## C4H6ClLiO6 in P-1
GW (G₀W₀@r2SCAN) results
theoretical minimum direct band gap: 9.45 eV
VBM quasiparticle weight Z: 0.82
Z_CBM: 0.84

## MgCoMn3O8 in C2/m
HSE06 results
remark: In HSE06's run a moment on Co fell from 1.80 to 0.03 μB. In many like cases that we examined, a state that kept its moment lay lower in HSE06, so this gap may be a higher state's, and far off
theoretical minimum direct band gap: 3.27 eV

## LiCa3Si2N5 in C2/c
HSE06 results
theoretical minimum direct band gap: 3.66 eV
theoretical band gap in the presence of spin-orbit coupling: 3.66 eV

## Tl2Zr3OF12 in R-3m
HSE06 results
theoretical minimum direct band gap: 5.71 eV
theoretical band gap in the presence of spin-orbit coupling: 5.63 eV
theoretical E_g^dir (with SOC): 5.69 eV

## Cs2NaBiBr6 in P21/c
HSE06 results
theoretical minimum direct band gap: 4.15 eV
theoretical band gap in the presence of spin-orbit coupling: 3.14 eV
theoretical E_g^dir (with SOC): 3.14 eV

## Tl3Ni2F7 in Cmmm
HSE06 results
theoretical minimum direct band gap: 4.06 eV
theoretical band gap in the presence of spin-orbit coupling: 3.92 eV

## C9H9N3O2 in P-1
r2SCAN+rVV10 results
theoretical minimum direct band gap: 1.63 eV

## LiHfSbS4 in Imma
HSE06 results
theoretical minimum direct band gap: 1.30 eV
theoretical band gap in the presence of spin-orbit coupling: 1.25 eV
theoretical E_g^dir (with SOC): 1.29 eV

## AlH5C6OCl2 in P-1
HSE06 results
theoretical minimum direct band gap: 4.77 eV
theoretical band gap in the presence of spin-orbit coupling: 4.71 eV

## NiCr(PO4)2 in P21/m
HSE06 results
theoretical minimum direct band gap: 1.69 eV

## Sr2BiCoO6 in I4/m
HSE06 results
theoretical minimum direct band gap: 2.01 eV
theoretical band gap in the presence of spin-orbit coupling: 2.00 eV

## LiHgNpCl6 in P312
HSE06 results
theoretical minimum direct band gap: 1.85 eV

## C14H16N2NiO6 in P21/c
r2SCAN+rVV10 results
theoretical minimum direct band gap: 2.63 eV

## NaTl3Fe2Cl8 in C2
r2SCAN+U+rVV10 results
theoretical minimum direct band gap: 3.08 eV
theoretical band gap in the presence of spin-orbit coupling: 3.04 eV

## Th2Se5 in Pbcn
HSE06 results
theoretical minimum direct band gap: 1.39 eV
theoretical band gap in the presence of spin-orbit coupling: 1.35 eV
theoretical E_g^dir (with SOC): 1.40 eV

## Cs2SbCl7 in Fm-3m
HSE06 results
theoretical minimum direct band gap: 1.81 eV
theoretical band gap in the presence of spin-orbit coupling: 1.33 eV
theoretical E_g^dir (with SOC): 1.81 eV

## Ba2RuN2 in I4/mmm
r²SCAN results
theoretical minimum direct band gap: 0.08 eV

## FeN2F2 in C2/m
HSE06 results
theoretical minimum direct band gap: 4.24 eV

## CsBSe3 in P21/c
HSE06 results
theoretical minimum direct band gap: 2.76 eV
theoretical band gap in the presence of spin-orbit coupling: 2.64 eV

## Ba2YO3F in P4/nmm
GW (G₀W₀@r2SCAN) results
theoretical minimum direct band gap: 5.63 eV
VBM quasiparticle weight Z: 0.77
Z_CBM: 0.85
theoretical band gap in the presence of spin-orbit coupling: 5.59 eV
theoretical E_g^dir (with SOC): 5.59 eV

## BaFe4Ti2O11 in C2/c
HSE06 results
theoretical minimum direct band gap: 3.04 eV

## CeAgBr4 in P2/m
HSE06 results
theoretical minimum direct band gap: 3.60 eV

## RbTlNpBr6 in P-31c
r2SCAN+U results
theoretical minimum direct band gap: 1.93 eV
theoretical band gap in the presence of spin-orbit coupling: 1.78 eV

## La3BiO6 in R-3
HSE06 results
theoretical minimum direct band gap: 3.97 eV
theoretical band gap in the presence of spin-orbit coupling: 3.49 eV
theoretical E_g^dir (with SOC): 3.55 eV